First-principles data

With rev-vdW-DF2, we obtain for CH3CHCC* → CH3CCC* + H* on Co/Si-terminated CoSi2(110) (remark: not checked against measurements) a ΔE_r (each adsorbed species calculated separately) of 0.00 eV.

With rev-vdW-DF2, we obtain for the reaction AlH2(acac)* → AlH2* + acac* on Al-terminated NiAl(100) (acac: acetylacetonate) (remark: this method puts whole depositions too far uphill; a bond is so stretched that an adsorbate may be little more than its pieces) a ΔE_r (each adsorbed species calculated separately) of 0.18 eV.

With RPBE//rev-vdW-DF2, we obtain for the reaction Al(C2H5)2(Cp)* → Al(C2H5)2* + (Cp)* on Al/Cu-terminated θ-CuAl2(101) (remark: this method puts whole depositions too far uphill) a ΔE_r (each adsorbed species calculated separately) of -0.18 eV.

Calculations on the reaction SiFN(CH3)2* → SiN(CH3)2* + F* on Mo/Si-terminated tetragonal MoSi2(110) with optB88-vdW//rev-vdW-DF2 (remark: not checked against measurements) yield a ΔE_r (each adsorbed species calculated separately) of 0.52 eV.

Calculations on the surface reaction CH3CH2I* → CH2CH2I* + H* over Ir(111) at a Me-amd coverage of 2.5 per nm² (1.61 nm² cell, Me-amd: N,N'-dimethylacetamidinate) with rev-vdW-DF2 (remark: not checked against measurements) yield a ΔE_r (each adsorbed species calculated separately) of -0.14 eV.

With rev-vdW-DF2, we obtain for the reaction TaCp(NH)* → Ta(Cp)* + NH* on N-terminated ε-TaN(10-11) (remark: this method puts whole depositions too far uphill) a ΔE_r (each adsorbed species calculated separately) of 0.04 eV.

With rev-vdW-DF2, we obtain for loss of one H atom from adsorbed CH3N(CH3)CH2CH2 to the surface, forming CH3N(CH3)CHCH2* and H*, on Al-terminated Ni2Al3(10-11) (remark: not checked against measurements) a ΔE_r (each adsorbed species calculated separately) of -0.06 eV.

Calculations on the reaction Si2H6(g) → SiH3* + SiH3* (dissociative adsorption; SiH3 goes to the P atom and SiH3 to the In atom) at the two atoms of one dimer (bare In and bare P) on clean InP(001)-(2×4) with surface heterodimers (surface supercell of 2.77 nm²) with r2SCAN+rVV10 (remark: not checked against measurements; the path's product lies well above the lowest) yield a reaction energy relative to the separated reactants of -0.05 eV.

With HSE06-D3(BJ)//r2SCAN+rVV10, we obtain for the reaction H* + H* → H2(g) (recombinative desorption) at two neighbouring top atoms (Al-H and Al-H) on H-covered AlN(0001) (H on three of every four top atoms, 1.00 nm² cell) (remark: not checked against measurements) a reaction energy ΔE with the products at infinite separation of 2.83 eV, a reaction energy excluding product desorption of 2.36 eV and a desorption energy E_des of the gaseous product of 0.46 eV.

Calculations on the reaction O-H* + O-Sn(NMe2)3* → (O)2Sn(NMe2)2* + HNMe2 (later ligand exchange; following O-H* + Sn(NMe2)4 → O-Sn(NMe2)3* + HNMe2; the grafted Sn is bonded to two O and one OH of the surface) on hydroxylated monoclinic HfO2 (001) with a bridging OH density of 7.6 nm⁻² (simulation cell of area 1.06 nm²) with rev-vdW-DF2//r2SCAN+rVV10 (remark: not checked against measurements) yield a reaction energy ΔE with the products at infinite separation of 0.39 eV, a reaction energy excluding product desorption of -0.69 eV and a desorption energy E_des of the gaseous product of 1.08 eV.

Calculations on the etch step (*N)3Si(NH2) + HF(g) + HF(g) → (*N)3SiF + HF(g) + NH3(g) (HF replacing NH2, with a second HF as the proton's relay) on amorphous Si3N4 with 4.3 NH2 and 4.3 NH per nm² (at a site where one Si atom starts bonded to N at 1.73, N at 1.73, N at 1.79, N at 1.79 Å, 1.16 nm² cell) with RPBE//r2SCAN+rVV10 (remark: not checked against measurements; its edge-sharing tetrahedra may be unusually reactive; one patch of a glass that a learned potential made; one site of one small amorphous model; the surface is metastable, as it has a lower form) yield a ΔE_rxn (separated reactants → separated products) of -1.16 eV, a final-state energy before desorption, relative to the separated reactants of -1.46 eV and a desorption energy (E_des) of both product molecules of 0.31 eV.

With RPBE//rev-vdW-DF2, we obtain for the reaction MoHCp2* → MoCp2* + H* on Si-terminated Mo5Si3(110) (remark: this method puts whole depositions too far uphill) a ΔE_r (each adsorbed species calculated separately) of -0.53 eV.

Calculations on the reaction O-WF5* + H2O → O-WF4(OH)* + HF (co-reactant's ligand exchange; following O-H* + WF6 → O-WF5* + HF; the grafted W is bonded to one O of the surface) on hydroxylated α-Al2O3(0001) with 15.3 bridging OH per nm² (simulation cell of area 1.37 nm²) with r2SCAN+rVV10 (remark: not checked against measurements; other bonds change too) yield a ΔE_rxn (separated reactants → separated products) of -0.03 eV, a reaction energy ΔE from non-interacting reactants to adsorbed products, desorption not included of -0.78 eV and a desorption energy E_des of the gaseous product of 0.75 eV.

Calculations on the reaction CH3* → CH2* + H* on Al/Ru-terminated RuAl(110) with optB88-vdW//rev-vdW-DF2 (remark: not checked against measurements) yield a ΔE_r (each adsorbed species calculated separately) of -0.24 eV.

Calculations on the reaction Ti(N(CH3)2)2Cl2* + SiCl3* → Ti(N(CH3)2)2Cl* + SiCl4* on Si/Ti-terminated C54-TiSi2(131) (axes a < b < c) with optB88-vdW//rev-vdW-DF2 (remark: this method puts whole depositions too far uphill) yield a ΔE_r (each adsorbed species calculated separately) of 1.52 eV.

Calculations on the reaction H2* → 2 H* on Si-terminated tetragonal WSi2(112) precovered with 14.5 Si per nm² (A = 1.24 nm²) with optB88-vdW//rev-vdW-DF2 (remark: not checked against measurements; the surface itself rearranges; the layer rearranges into a lower form than its reference; an adsorbed state may be short-lived; the search may have missed a lower arrangement of the layer) yield a ΔE_r (each adsorbed species calculated separately) of -1.46 eV.

Calculations on the reaction SiCH3* → CH3* + Si* on Ni-terminated δ-Ni2Si(100) (axes b < a < c) precovered with 13.4 Si per nm² (A = 1.05 nm²) with optB88-vdW//rev-vdW-DF2 (remark: not checked against measurements; the surface itself rearranges) yield a ΔE_r (each adsorbed species calculated separately) of -0.40 eV.

With r2SCAN+rVV10//rev-vdW-DF2, we obtain for the bond-breaking step CHNH* → CH* + NH* on η2-CuAl(001) (b < c < a) terminated in Al/Cu (remark: not checked against measurements) a ΔE_r (each adsorbed species calculated separately) of 0.13 eV.

With RPBE//rev-vdW-DF2, we obtain for cyclo[CCCH2CHCCHCH2CH]* + O* → cyclo[CCCHCH2CHCCHCH]* + OH* on Pt(111) (remark: not checked against measurements) a ΔE_r (each adsorbed species calculated separately) of 0.12 eV.

With PBE0-D3(BJ) on r2SCAN+rVV10 geometries, we obtain for the reaction La-O + HBr → La-Br + H-O of one molecule with one La-O bond in amorphous La2Si2O7 (at one 2.46 Å bond picked as typical, with the attacked La bonded to 6 O, and the leaving O to 1 Si and 2 La at angles of 120° and 132° to the bond) (remark: the same calculation in r2SCAN+rVV10 missed its lab check on reaction energies; a learned potential made the glass; other bonds change too; the search is unsure in glasses with a metal; the molecule falls apart with no barrier; includes a lasting rearrangement of the glass) a ΔE_rxn (vs. free molecule + empty glass, negative = favourable) of 0.09 eV.

Calculations on the elementary reaction CHNH* → CH* + NH* on the Sc–Si termination of ScSi(010) (indices for a cell with c < a < b) with RPBE//rev-vdW-DF2 (remark: not checked against measurements) yield a ΔE_r (each adsorbed species calculated separately) of -0.16 eV.

With optB88-vdW//rev-vdW-DF2, we obtain for the breakup of surface-bound HCOOH into adsorbed HCO and OH fragments on the (0001) face of ruthenium already carrying 5.9 CH3 per square nanometer (A = 1.02 nm²) (remark: not checked against measurements; an adsorbed state may be short-lived) a ΔE_r (each adsorbed species calculated separately) of -0.52 eV.

With rev-vdW-DF2, we obtain for the reaction HF* → F* + H* on Si-terminated Mo3Si(110) precovered with 17.7 F per nm² (A = 1.35 nm²) (remark: not checked against measurements; the surface itself rearranges; the layer rearranges into a higher form than its reference, and a lower one may exist) a ΔE_r (each adsorbed species calculated separately) of 0.34 eV.

With r2SCAN+rVV10, we obtain for the reaction Si-O + HBr → Si-Br + H-O of one molecule with one Si-O bond in amorphous SiOCN with 11% H (modelled as Si40O40N18C10H14) (mean over 3 typical bonds) (remark: this method missed its lab check on reaction energies; the glass is a bond-switching model; many such bonds gave no path; at some sites the attacked bond doesn't fully break) a ΔE_rxn (vs. free molecule + empty glass, negative = favourable) of 1.58 eV.

Calculations on Rh(cyclo-CH2CH2CHCHCH2CHCHCH)* → Rh* + cyclo-CH2CH2CHCHCH2CHCHCH* on Rh(100) with RPBE//rev-vdW-DF2 (remark: this method puts whole depositions too far uphill) yield a ΔE_r (each adsorbed species calculated separately) of -0.02 eV.

Calculations on the step in which adsorbed CHCHCHCHCCH and adsorbed O react to give adsorbed CHCCHCHCCH and adsorbed OH on W(110) with optB88-vdW//rev-vdW-DF2 (remark: not checked against measurements) yield a ΔE_r (each adsorbed species calculated separately) of 0.14 eV.

With rev-vdW-DF2, we obtain for the surface reaction SiH2I2_ad → SiHI2_ad + H_ad on Si-terminated NiSi2(111) in the presence of 8.7 coadsorbed Cl per nm² (A = 1.15 nm²) (remark: not checked against measurements; the surface itself rearranges; an adsorbed state may be short-lived) a ΔE_r (each adsorbed species calculated separately) of 1.03 eV.

Calculations on the reaction O-H* + O-Ga(OH)2* → (O)2Ga(OH)* + H2O (condensation; following O-H* + GaMe3 → O-GaMe2* + CH4 and then O-GaMe2* + H2O → O-GaMe(OH)* + CH4 and then O-GaMe(OH)* + H2O → O-Ga(OH)2* + CH4; the grafted Ga is bonded to one O and one OH of the surface) on hydroxylated β-Ga2O3(010), with 5.8 terminal OH and 5.8 bridging OH per nm² (1.37 nm² cell) with HSE06-D3(BJ)//r2SCAN+rVV10 (remark: not checked against measurements) yield a best-site reaction energy, products separated of 1.07 eV.

With RPBE//r2SCAN+rVV10, we obtain for the etch step (*C)2(*CH)CH + I(g) → (*C)2(*CH)C• + HI(g) (I• taking H) on diamond(100)-(2×1), with one H on each dimer atom (1.01 nm² cell) (remark: not checked against measurements; without the halogen atom's spin-orbit coupling) a ΔE_rxn (separated reactants → separated products) of 1.12 eV.

With rev-vdW-DF2, we obtain for bond scission in HfF2* yielding HfF* + F* on Si-terminated HfSi(210) (axes chosen so that b < c < a) (remark: this method puts whole depositions too far uphill) a ΔE_r (each adsorbed species calculated separately) of 0.95 eV.

With r2SCAN+rVV10//rev-vdW-DF2, we obtain for the breakup of surface-bound HCOOH into adsorbed HCO and OH fragments on the (110) face of molybdenum already carrying 1.7 C6H6 per square nanometer (A = 1.75 nm²) (remark: not checked against measurements) a ΔE_r (each adsorbed species calculated separately) of -1.55 eV.

With r2SCAN+rVV10, we obtain for the reaction GeH2* → Ge* + H2(g) (elimination from an adsorbed fragment; the group's H leaves with one of its own H atoms) bridging the two atoms of one dimer (Ge and Ge) on otherwise H-covered Ge(001)-2×1 (2.56 nm² cell) (remark: not checked against measurements; the surface rearranged as it relaxed) a reaction energy with products at infinite separation of 0.73 eV, a reaction energy, final state = products on the surface before desorption of 0.70 eV and an E_des of the gaseous product of 0.03 eV.